Simulation summary

glassy GeSe₂, one H2 molecule, most stable site in a single supercell, center 3.56 Å from the nearest unperturbed host atom, shortest guest–host distance d(H–Se) = 3.33 Å / r2SCAN on r2SCAN+rVV10 geometries (remark: not checked against measurements; a learned potential made the glass) / solution energy E_sol (gas-phase reference, negative = bound) -0.04 eV
TiTaN2 (space group I41/amd), Mg on Ta's site, an ordered alloy / r²SCAN (remark: not checked against measurements) / Mg impurity formation energy, referenced to bulk Mg and bulk Ta -0.98 eV
titanium disilicide (space group #70), K substituting for Ti / RPBE on r2SCAN geometries (remark: not checked against measurements) / K impurity formation energy, referenced to bulk K and bulk Ti 7.42 eV
IrSi (space group Pnma), Fe_Si center, element-rich limits at μi = μi(pure element) or where a vacancy formation energy reaches zero, other compounds neglected / RPBE on r2SCAN geometries (remark: not checked against measurements) / solution energy of Fe under Ir-rich conditions, relative to bulk Fe 1.04 eV / solution energy of Fe under Si-rich conditions, relative to bulk Fe 2.37 eV
NbSi2 (space group P6222), interstitial C, most stable site, C next to 4 Si, C taken from CH4 with release of H2 / r²SCAN (remark: not checked against measurements) / heat of solution without zero-point correction 4.12 eV / E_sol (with ZPE) 3.54 eV
Mo3Si (space group Pm-3n), C trapped at a vacancy of Mo, C next to 1 Si and 5 Mo, including the vacancy's formation, C taken from CH4 with release of H2, removed Mo referred to the pure element / r2SCAN+rVV10 on rescaled r2SCAN geometries (remark: not checked against measurements) / heat of solution without zero-point correction 4.84 eV / solution energy with zero-point vibrational energy (ZPVE) evaluated at the r2SCAN level 4.24 eV
NbC (space group Fm-3m), Ca_Nb center / optB86b-vdW on r2SCAN geometries (remark: not checked against measurements) / Ca impurity formation energy, referenced to bulk Ca and bulk Nb 1.98 eV
Ti₃SiC₂ (space group P6₃/mmc), Ga_Si center / optB86b-vdW on r2SCAN geometries (remark: not checked against measurements) / Ga impurity formation energy, referenced to bulk Ga and bulk Si 0.08 eV
glassy SnO₂, one H2O molecule, most stable site in a single supercell, center 1.91 Å from the nearest unperturbed host atom, shortest guest–host distance d(H–O) = 1.34 Å / PBE0-D3(BJ) on r2SCAN+rVV10 geometries (remark: not checked against measurements; a learned potential made the glass; for the intact gas, which may also react with the glass) / solution energy E_sol (gas-phase reference, negative = bound) -0.79 eV
Ta₂C (space group P-3m1), K_Ta center, element-rich limits at μi = μi(pure element) or where a vacancy formation energy reaches zero, other compounds neglected / RPBE on r2SCAN geometries (remark: not checked against measurements) / solution energy of K under Ta-rich conditions, relative to bulk K 7.83 eV / solution energy of K under C-rich conditions, relative to bulk K 6.84 eV
RhAl (space group Pm-3m), Li on Al's site / RPBE on r2SCAN geometries (remark: not checked against measurements; may not be converged with the cell's size) / Li impurity formation energy, referenced to bulk Li and bulk Al 0.41 eV
W (space group Pm-3n), Zn_W center, most stable of the symmetry-inequivalent sites / RPBE on r2SCAN geometries (remark: not checked against measurements) / Zn defect formation energy (reference: elemental bulk Zn) 1.12 eV
TiC (space group Fm-3m), La on Ti's site / PBEsol on r2SCAN geometries (remark: not checked against measurements) / La impurity formation energy, referenced to bulk La and bulk Ti 7.27 eV
Rh (space group Fm-3m), Sb_Rh center / r²SCAN (remark: not checked against measurements) / Sb defect formation energy (reference: elemental bulk Sb) -0.57 eV
HfC (space group Fm-3m), Ga_Hf center / r²SCAN (remark: not checked against measurements) / Ga impurity formation energy, referenced to bulk Ga and bulk Hf 6.04 eV
Pd₂Si (space group P-62m), Hf_Pd center, most stable of the symmetry-inequivalent sites / RPBE on r2SCAN geometries (remark: not checked against measurements; the whole cell distorts, so it may depend on the cell's size) / Hf impurity formation energy, referenced to bulk Hf and bulk Pd -0.17 eV
WSi2 (space group I4/mmm), Ca on W's site, rich limits set by the pure elements or spontaneous vacancies, ignoring other compounds / r²SCAN (remark: not checked against measurements; may not be converged with the cell's size) / solution energy of Ca under W-rich conditions, relative to bulk Ca 4.12 eV / solution energy of Ca under Si-rich conditions, relative to bulk Ca 3.19 eV
Ni₂Si (space group Pnma), Alᵢ center / optB86b-vdW on r2SCAN geometries (remark: not checked against measurements; it pushes an atom of Si off its site) / Al defect formation energy (reference: elemental bulk Al) 2.89 eV
Ta₄N₃ (space group I4/mmm), Sc_Ta center, B1-derived structure with ordered vacancies, energetically preferred inequivalent site / r²SCAN (remark: not checked against measurements; the ideal crystal is unstable in this method) / Sc impurity formation energy, referenced to bulk Sc and bulk Ta -2.04 eV
Ta₅N₆ (space group P6₃/mcm), fluorine trapped by the tantalum vacancy, lowest in energy of the symmetry-distinct Ta sites, F coordination: 2 Ta + 4 N, incl. vacancy formation relative to elemental Ta, HF reacting to give trapped F and free H₂ / PBEsol on rescaled r2SCAN geometries (remark: not checked against measurements; the real crystal is probably full of vacancies, unlike this ideal one; a site further from the vacancy may bind it more) / heat of solution without zero-point correction 3.47 eV / solution energy with zero-point vibrational energy (ZPVE) evaluated at the r2SCAN level 3.44 eV
ScAl (space group Pm-3m), boron trapped by the aluminum vacancy, 8 Sc and 6 Al around B, counting Al vacancy formation relative to pure Al, B chemical potential set by its α-rhombohedral phase / r²SCAN (remark: not checked against measurements) / heat of solution without zero-point correction 1.74 eV
Nb₂N (space group P-31m), Zn_Nb center, element-rich limits at μi = μi(pure element) or where a vacancy formation energy reaches zero, other compounds neglected / r²SCAN (remark: not checked against measurements) / solution energy of Zn under Nb-rich conditions, relative to bulk Zn 2.27 eV / solution energy of Zn under N-rich conditions, relative to bulk Zn 0.69 eV
RuO₂ (space group P4₂/mnm), carbon trapped by the ruthenium vacancy, C coordinated by 3 O, vacancy formation energy included, C from CH₄ releasing H₂, removed Ru referenced to elemental Ru / r2SCAN+rVV10 on rescaled r2SCAN geometries (remark: not checked against measurements; run without spin, though r2SCAN would give the crystal moments) / heat of solution without zero-point correction 3.48 eV / solution energy with zero-point vibrational energy (ZPVE) evaluated at the r2SCAN level 3.00 eV
Ta₂N (space group P-31m), Os_Ta center, element-rich limits at μi = μi(pure element) or where a vacancy formation energy reaches zero, other compounds neglected / optB86b-vdW on r2SCAN geometries (remark: not checked against measurements) / solution energy of Os under Ta-rich conditions, relative to bulk Os 2.78 eV / solution energy of Os under N-rich conditions, relative to bulk Os 1.23 eV
Nb₄N₃ (space group I4/mmm), Sc_Nb center, most stable of the symmetry-inequivalent sites / PBEsol on r2SCAN geometries (remark: not checked against measurements) / Sc impurity formation energy, referenced to bulk Sc and bulk Nb -1.52 eV
glassy TiSi₂O₆, one CH4 molecule, most stable site in a single supercell, center 3.04 Å from the nearest unperturbed host atom, shortest guest–host distance d(H–O) = 2.56 Å / r2SCAN on r2SCAN+rVV10 geometries (remark: not checked against measurements; a learned potential made the glass) / solution energy E_sol (gas-phase reference, negative = bound) -0.05 eV
interstitial Co in amorphous AlN, charge q = +2, EF − E_VBM = Eg/2, mean of the per-cell minimum-energy sites / r2SCAN+rVV10 on r2SCAN geometries (remark: not checked against measurements; a learned potential made the glass) / formation energy in the Co-rich limit (bulk Co reference) 2.38 eV / incorporation energy relative to an isolated Co atom -2.51 eV
ZrB2 (space group P6/mmm), Pd on B's site, rich limits set by the pure elements or spontaneous vacancies, ignoring other compounds / RPBE on r2SCAN geometries (remark: not checked against measurements; may not be converged with the cell's size) / solution energy of Pd under Zr-rich conditions, relative to bulk Pd 2.41 eV / solution energy of Pd under B-rich conditions, relative to bulk Pd 3.90 eV
V₂N (space group P-31m), Bᵢ center, most stable site, B next to 6 V and 1 N, host N displaced off the lattice sites, B taken from α-rhombohedral B / r²SCAN (remark: not checked against measurements; the lowest interstitial has a host atom off its site, which may take a high barrier to reach; in the undisturbed crystal it would dissolve less, bind to vacancies more strongly and perhaps move faster) / heat of solution without zero-point correction 0.63 eV
ZrSi2 (space group Cmcm), Y on Zr's site, rich limits set by the pure elements or spontaneous vacancies, ignoring other compounds / RPBE on r2SCAN geometries (remark: not checked against measurements) / solution energy of Y under Zr-rich conditions, relative to bulk Y 0.26 eV / solution energy of Y under Si-rich conditions, relative to bulk Y -1.40 eV
amorphous Y2Si2O7, one Ar atom, at one cell's lowest site, centred 2.52 Å from the nearest atom of the undisturbed glass, closest contact Ar to O 2.70 Å / PBE0-D3(BJ) on r2SCAN+rVV10 geometries (remark: not checked against measurements; a learned potential made the glass) / solution energy E_sol (gas-phase reference, negative = bound) 0.49 eV
TaN (space group P-6m2), Pdᵢ center / optB86b-vdW on r2SCAN geometries (remark: not checked against measurements; it pushes an atom of N off its site) / Pd defect formation energy (reference: elemental bulk Pd) 11.77 eV